{"formula": "LaPd4Sn2", "sg": "P4_2/mnm", "case": "(0 0 1) surface plane, 10.6 Å film", "xc": "HSE06 hybrid DFT", "electronic density of states near the Fermi level (within about 0.2 eV) [states/eV per atom]": 0.604}
{"formula": "Sb6Se2Te7", "sg": "P1", "case": "Bi(Sb) (site 6 of 6), 1 in 12", "xc": "MACE-MPA-0 (machine-learned potential)", "remark": "doubtful: it includes the strain energy of another functional's geometry", "substitutional energy [eV]": -0.29}
{"formula": "Bi2Te3-type indium(III) telluride", "case": "Se(Te) (6-fold site), 1 in 21", "xc": "rVV10", "substitutional energy [eV]": -0.22}
{"formula": "Pd6Al5", "sg": "C2/m", "case": "Cu(Pd) (13-fold site), 1 in 18", "xc": "HSE06 hybrid DFT", "substitutional energy [eV]": 1.44}
{"formula": "scandium monosulfide", "sg": "P6_3/mmc", "case": "(11-20) surface plane, 7.2 Å film", "xc": "DFT-LDA", "WF [eV]": 3.38}
{"formula": "In2GaAl3P6", "sg": "P3m1", "case": "V(P)[0] (site 1 of 6), 36-atom cell", "xc": "revTPSS", "remark": "doubtful", "total spin magnetic moment of the cell [Bohr magnetons]": 0.250, "highest spin moment of any atom [Bohr magnetons]": 0.028}
{"formula": "CdHgZn2Se4", "sg": "Pm", "case": "neutral Se vacancy (next to 2 Cd, 1 Hg and 1 Zn), 32-atom cell", "xc": "PBE0", "calculated largest eigenvalue gap in the neighborhood of the Fermi level [eV]": 2.562, "calculated HOMO-LUMO gap [eV]": 2.562}
{"formula": "Y4Co3Ga", "sg": "Pmm2", "xc": "PET-OMat-S (machine-learned potential)", "heat of formation [eV/atom]": -0.30}
{"formula": "chalcopyrite cadmium germanium arsenide", "case": "Mn(Cd), 1 in 8", "xc": "DFT (PBEsol)", "remark": "doubtful", "substitutional energy [eV]": 0.74}
{"formula": "MgYRh", "sg": "Pnma", "case": "(0 1 0) surface plane, 8.1 Å film", "xc": "DFT-LDA", "WF [eV]": 3.57}
{"formula": "La8Ge3Se5", "sg": "R-3m", "case": "Cl(Se) (site 1 of 3), 1 in 10", "xc": "HISS", "electronic density of states near the Fermi level (within about 0.4 eV) [states/eV per atom]": 0.249}
{"formula": "Y6P2As3Sb", "sg": "C2/m", "xc": "DFT (PBEsol)", "bulk modulus K [GPa]": 81}